First-principles data

* orthorhombic SnS(100)/tetragonal MgSiAs₂(100) interface: r2SCAN+rVV10 separation work 0.59 J/m2, shortest film–substrate distance 2.14 Å, dipole potential step across the interface -1.03 eV
* Sb(0001) on Si-ended CoSi(111) (FeSi structure): r2SCAN+rVV10 ideal work of separation (W_sep) 1.49 J/m2, contact angle θ 0 degrees, metal–substrate distance 1.49 Å
* Pnma Ni3B(011) on R-3m RbTmO2(10-14): r2SCAN+rVV10 (remark: this method failed a lab check: work of separation) separation work 1.59 J/m2
* orthorhombic CaZrO₃(010)/hexagonal WN(10-12) interface: r2SCAN+rVV10 (remark: this method missed its lab check) film material's bulk static relative permittivity normal to the interface 49.4, high-frequency relative permittivity ε∞ of the film's bulk crystal along the interface normal 4.23
* crystalline AuPt on amorphous ZrO2 with 2 O/nm² between them: r2SCAN with HSE06 band edges (remark: a learned potential made the glass; doubtful) ΦBp 2.179 eV
* S in the Ag matrix (T = 500 K): r2SCAN intergranular segregation free energy -0.504 eV, segregation energy at the most favourable site -0.754 eV, volume misfit of the solute atom 1.370 Å3
* orthorhombic ZnGeN₂(010)/cubic SrMnO₃(100) heterojunction: r2SCAN+rVV10 with HSE06 band edges valence band offset of ZnGeN₂ with respect to SrMnO₃ 0.20 eV, conduction band offset of ZnGeN₂ with respect to SrMnO₃ 1.51 eV
* KNbO3/SrSn0.5Zr0.5O3 heterostructure, (001) orientation, at the in-plane lattice constant of SrSn0.5Zr0.5O3: a dielectric-dependent hybrid+SOC valence band offset of KNbO3 with respect to SrSn0.5Zr0.5O3 0.859 eV, calculated Eg(KNbO₃) 2.738 eV, calculated Eg(SrZr₀.₅Sn₀.₅O₃) 6.703 eV
* Au2Pb on SiGe(001): r2SCAN with HSE06 band edges (remark: this method failed its lab check) ΦBn 0.75 eV, ΦBp 0.28 eV
* interface between Tm and CdS(000-1): r2SCAN with HSE06 band edges (remark: this method failed a lab check: a barrier's change between two contacts on one III–V crystal; this method failed a lab check: a barrier's change between two nitrides or other such compounds on Si or Ge; 4f levels left out) ΦBn 0.21 eV, ΦBp 1.96 eV
* interface between Li and 3C-SiC(001): r2SCAN with HSE06 band edges (remark: this method failed its lab check) ΦBn 0.35 eV, ΦBp 1.87 eV
* Ir(001) on SrF2(110) (fluorite structure): r2SCAN+rVV10 (remark: this method failed a lab check: a work of adhesion's change between two substrates) ideal work of separation (W_sep) 0.57 J/m2, interfacial work of adhesion (bounded above by 2γ of the metal) 0.57 J/m2, contact angle θ 147 degrees
* Al₃Sc(111)/AlN(11−20) interface: r2SCAN+rVV10 (remark: this method failed its lab check) ideal work of separation (W_sep) 1.93 J/m2, interfacial work of adhesion (bounded above by 2γ of the metal) 1.93 J/m2, contact angle θ 74 degrees
* tetragonal CuAlSe₂(110)/zinc-blende BeTe(110) heterojunction: r2SCAN+rVV10 valence band offset of CuAlSe₂ with respect to BeTe -0.14 eV
* interface between ErPt₃ and Ga₂AsSb(110): r2SCAN interfacial energy 0.34 J/m2
* interface between V₂B₃ and BP(110): r2SCAN with HSE06 band edges (remark: this method failed its lab check) ΦBn 1.46 eV, ΦBp 0.48 eV
* hcp Os(10-11)/rhombohedral KBrO₃(11-20) interface: r2SCAN+rVV10 (remark: this method failed a lab check: work of separation) separation work 3.66 J/m2
* interface between Pd₃B and ZnO(000-1): r2SCAN with HSE06 band edges (remark: this method failed its lab check) ΦBn 0.52 eV, ΦBp 1.98 eV
* BaTi0.25Ge0.75O3/Y0.5Bi0.5Al0.5Sc0.5O3 on Y0.5Bi0.5Al0.5Sc0.5O3(001): a dielectric-dependent hybrid+SOC (remark: this method failed a lab check: barrier for electrons) conduction band offset of Y₀.₅Bi₀.₅Al₀.₅Sc₀.₅O₃ with respect to BaTi₀.₂₅Ge₀.₇₅O₃ 1.720 eV
* a-Y₀.₆Zr₀.₄O₁.₇/Si interface: dielectric-dependent PBE0 (remark: a learned potential made the glass; this method failed its lab check) calculated electronic band gap of the insulating layer 5.831 eV
* marcasite-type NiSb₂(010)/rhombohedral TiNb₃O₆(10-11) interface: r2SCAN+rVV10 (remark: this method failed a lab check: work of separation) separation work 0.72 J/m2
* crystalline HfAlC2 on amorphous Al2O3 with 2 O/nm² between them: r2SCAN (remark: a learned potential made the glass) work function of the separated electrode 4.386 eV, unrelaxed work of adhesion 2.971 J/m2
* interface between V₃Rh and Si(111): r2SCAN interfacial energy -0.37 J/m2
* P63/mmc Ho(0001) on C2/m HgCdO2(100): r2SCAN+rVV10 with HSE06 band edges (remark: this method failed a lab check: a barrier's change between two metals on one substrate; 4f levels left out) ΦBn -0.03 eV, ΦBp 1.88 eV